BrCl$_5$Cs$_2$Ge (I4mm) / HISS / Θ$_D$ (elastic): 130.2 K
Ag$_4$InLa (Cmmm) / HSE06 / Θ$_D$ (elastic): 229.3 K